Computed values

1. C<sub>3</sub>H<sub>5</sub>N<sub>7</sub>O<sub>2</sub> [Cc, monoclinic]: HSE06 calculated lowest direct bandgap 4.45 eV, calculated band gap including spin-orbit coupling 4.16 eV
2. Ca2LaZn9 [R-3m]: r²SCAN ε″ (interband, 0.5 eV) 90, ε″ (interband, 0.75 eV) 53, ε″ (interband, 1 eV) 58, ε″ (interband, 1.25 eV) 39, ε″ (interband, 1.5 eV) 33, ε″ (interband, 2 eV) 18
3. LaFeIn5 [P4/mmm]: r²SCAN logarithmic volume derivative of the magnetic moment 0.70, bulk modulus (K) 59.4 GPa
4. Th<sub>5</sub>GeSb<sub>4</sub> [I4/m, tetragonal]: r2SCAN+rVV10 ε″ (interband, 3 eV) 14, ε″ (interband, 5 eV) 8.6